{"compound": "O vacancy with added H near the interface of monoclinic HfO2(001) on amorphous SiO2", "system": "a-SiO2 side of interface 1, d = 2.0 Å", "method": "TASK", "remark": "one site in one model; the passivant doesn't stay bonded at the defect; includes a wider rearrangement of the stack; the same calculation in HSE06 missed its lab check", "trap energy above the monoclinic HfO2 valence band, +3/+1 transition [eV]": 1.95}